Ag2MgMnO4 (P2/c, no. 13) by r2SCAN -> magnetization M 0.00 μ_B/atom
VNi15Al4 (P4/mmm, no. 123) by r2SCAN (remark: the magnetic order is undecided) -> magnetization M 0.13 μ_B/atom
GeTa2O6 (C2/c, no. 15) by r2SCAN+rVV10 -> magnetization M 0.00 μ_B/atom
Sc6MnBi2 (P-62m, no. 189) by PBEsol -> magnetization M 0.00 μ_B/atom
YRh2Si2 (I4/mmm, no. 139) by r2SCAN -> magnetization M 0.00 μ_B/atom
RbY(SeO3)2 (Pnma, no. 62) by r2SCAN -> magnetization M 0.00 μ_B/atom
Ca2Cu3Ga6 (P-62m, no. 189) by r2SCAN-L -> magnetization M 0.00 μ_B/atom
Ag2ZnIn2S5 (Cm, no. 8) by r2SCAN -> magnetization M 0.00 μ_B/atom
LaMgCu (P-62m, no. 189) by r2SCAN -> magnetization M 0.00 μ_B/atom
Ag3(SO4)F (P-43m, no. 215) by rev-vdW-DF2 -> magnetization M 0.00 μ_B/atom
Te2SeO7 (Pmn2_1, no. 31) by HSEsol -> magnetization M 0.00 μ_B/atom
MgPd2Si (Cmcm, no. 63) by r2SCAN -> magnetization M 0.00 μ_B/atom